Simulation summary

| Compound | System | Functional | Remark | Result |
|---|---|---|---|---|
| amorphous In-Ga-Zn oxide (In:Ga:Zn = 3:2:1) | H atom (neighbours Ga at 1.57 Å (which has 3 O), Zn at 1.93 Å (4 O); nearest O at 2.43 and 2.63 Å) at an O vacancy with one H 3.4 Å away (charge 0; as H on metal; the missing O was bonded to 1 Ga and 3 Zn; the metals nearest to the vacant site are Zn at 1.7 Å, Ga at 1.8 Å, Zn at 2.0 Å, In at 3.2 Å and Ga at 3.5 Å) | DFT-r2SCAN | not checked against measurements; a learned potential made the glass; this form is never the stable one in HSE06 | ¹H isotropic hyperfine coupling constant 4.7 MHz; principal hyperfine parameter Aii of ¹H (smallest in magnitude) 3.6 MHz; second-strongest principal hyperfine coupling to the hydrogen-1 nucleus 3.9 MHz; largest-magnitude principal value of the ¹H hyperfine tensor 6.7 MHz |
| In-Ga-O in the amorphous phase (In:Ga at. ratio 1:2) | H atom (neighbours In at 1.79 Å (which has 4 O), In at 2.27 Å (5 O); nearest O at 2.29 and 2.72 Å) at an O vacancy holding one H (charge 0; as H on metal; the missing O was bonded to 4 In; nearest metals In at 2.0 Å, In at 2.3 Å, In at 2.4 Å, Ga at 3.4 Å and Ga at 3.6 Å) | HSE06 on r2SCAN geometries | not checked against measurements; a learned potential made the glass; it may ionize in a larger cell; this form is never the stable one in HSE06 | ¹H isotropic hyperfine coupling constant 20.5 MHz; principal hyperfine parameter Aii of ¹H (smallest in magnitude) 19.9 MHz; second-strongest principal hyperfine coupling to the hydrogen-1 nucleus 20.1 MHz; largest-magnitude principal value of the ¹H hyperfine tensor 21.6 MHz |
| In-Ga-O in the amorphous phase (In:Ga at. ratio 1:1) | H atom (neighbours Ga at 1.60 Å (which has 3 O); nearest O at 2.67 and 2.68 Å) at an O vacancy holding one H (charge 0; as H on metal; the missing O was bonded to 1 In and 2 Ga; nearest metals Ga at 2.0 Å, Ga at 2.3 Å, In at 2.4 Å, In at 2.7 Å and In at 3.5 Å) | LAK on r2SCAN geometries | not checked against measurements; a learned potential made the glass; this form is never the stable one in HSE06 | ¹H isotropic hyperfine coupling constant 49.9 MHz; principal hyperfine parameter Aii of ¹H (smallest in magnitude) 45.3 MHz; second-strongest principal hyperfine coupling to the hydrogen-1 nucleus 46.7 MHz; largest-magnitude principal value of the ¹H hyperfine tensor 57.9 MHz |
| amorphous In-Ga-Zn-O (In:Ga:Zn = 4:2:3) | H that isn't a hydroxyl's at an O vacancy holding one H (charge 0; with one electron trapped on metals) | DFT-r2SCAN | not checked against measurements; a learned potential made the glass; such forms are almost never the stable ones; most sites may ionize in a larger cell; some sites have a separate and much higher structure than the next lower charge's | ¹H isotropic hyperfine coupling a_iso averaged over 12 sites 110 MHz; ¹H hyperfine Fermi contact term (minimum over 12 sites) 7.0 MHz; isotropic ¹H HFCC (max. of 12 sites) 383 MHz; ¹H isotropic hyperfine coupling (A_iso) scatter (1σ, N = 12 sites) 102 MHz |
| amorphous In-Ga-Zn-O (In:Ga:Zn = 2:1:1) | H atom (neighbours Ga at 1.57 Å (which has 3 O), Ga at 1.99 Å (4 O); nearest O at 2.46 and 2.49 Å) at an O vacancy with one H 2.4 Å away (charge 0; as H on metal; the missing O was bonded to 1 In and 2 Ga; the metals nearest to the vacant site are In at 1.8 Å, In at 2.4 Å, Ga at 2.6 Å, Zn at 3.0 Å and Ga at 3.5 Å) | DFT-r2SCAN | not checked against measurements; a learned potential made the glass; this form is never the stable one in HSE06 | ¹H isotropic hyperfine coupling constant 44.5 MHz; principal hyperfine parameter Aii of ¹H (smallest in magnitude) 40.7 MHz; second-strongest principal hyperfine coupling to the hydrogen-1 nucleus 42.1 MHz; largest-magnitude principal value of the ¹H hyperfine tensor 50.5 MHz |